ZnScGaO4 (space group R3m), start: HSE06
functional: G₀W₀@HSE06
lowest direct QP gap from one-shot GW starting from HSE06: 5.20 eV
E$_{g}$^dir − E$_{g}$ (HSE06+G0W0): 0.00 eV

Ti$_{2}$TaO$_{6}$ (space group C2/m, No. 12)
functional: r²SCAN+U
calculated minimum vertical gap between the valence and conduction bands: 0.82 eV

NdCoH$_{6}$ (space group R$\bar{3}$m, No. 166)
functional: r²SCAN+rVV10
ρ: 5.51 g/cm3
signed distance to the hull of all other phases (positive above): -32 meV per atom

CdSnSbP (space group Cc)
functional: r²SCAN+rVV10
lowest antisite pair formation energy: 0.76 eV

chalcopyrite ZnSiP$_{2}$ (space group I$\bar{4}$2d, No. 122)
functional: HSE06 with spin-orbit coupling
calculated VBM–CBM gap: 1.96 eV
measured: band gap = 2.08 eV (300 K, pseudodirect, reflectance spectra)

MgHgS2 (space group I-42d), (110) surface
functional: r²SCAN+rVV10
semilocal IP: 6.35 eV
semilocal electron affinity χ = E$_{vac}$ − E$_{C}$: 4.66 eV

ZnIn$_{2}$GeN$_{4}$(110) surface (space group Pc, No. 7)
functional: r²SCAN+rVV10
remark: may be polar
E$_{surf}$: 1.77 J/m2

Hf$_{2}$Ta$_{2}$Al$_{3}$(20$\bar{2}$1) surface (space group P6/mmm, No. 191)
functional: r2SCAN meta-GGA
WF: 3.90 eV

V6Fe7 (space group R-3m), dilute Zr solute
functional: r2SCAN meta-GGA
zirconium heat of solution: -0.47 eV
solution energy of Zr at the solubility limit: -0.19 eV
Zr-induced volume change per dopant atom: 8.5 Å3

chalcopyrite CuBSe2 (space group I-42d)
functional: r²SCANh
calculated minimum vertical gap between the valence and conduction bands: 2.30 eV
ρ: 5.72 g/cm3
signed distance to the hull of all other phases (positive above): 3 meV per atom

Ca$_{2}$Au$_{2}$Bi (space group Cmmm, No. 65)
functional: r²SCAN+rVV10
average energy of a set of vacancies: 1.17 eV

L12 VPd$_{3}$
functional: r2SCAN meta-GGA
heat of formation: -0.27 eV atom⁻¹

Ag$_{2}$CuSbS$_{4}$ (space group I$\bar{4}$2m, No. 121)
functional: HSE06 hybrid DFT
heat of formation: -0.22 eV atom⁻¹

ZrNb$_{2}$C$_{2}$ (space group Immm, No. 71)
functional: r2SCAN meta-GGA
heat of formation: -0.74 eV atom⁻¹

ordered Mg$_{0.5}$Zn$_{0.5}$Se (space group P$\bar{4}$m2, No. 115), point defect Vac$_\text{Zn}^{0}$
functional: r²SCAN+rVV10
total magnetic moment change ΔM upon vacancy formation: 2 Bohr magnetons

double perovskite La$_{2}$ZnTiO$_{6}$
functional: the study of doping limits (r²SCAN, against HSE06's band edges)
lowest Fermi level attainable by p-type doping, referenced to the VBM: 1.59 eV